According to r²SCAN+D3(BJ)-ATM, Ga replacing In (GaIn) (site 2 of 2) in In<sub>3</sub>ZrSc<sub>12</sub> (P4/mmm, tetragonal) (1/6 substitution) (remark: doubtful: it includes the strain energy of another functional's geometry) has a substitutional energy of 0.1 eV.
According to r²SCAN+rVV10, C substituting for N in KTaN2 (I-42d) (1 in 16) has a substitutional energy of 4.1 eV.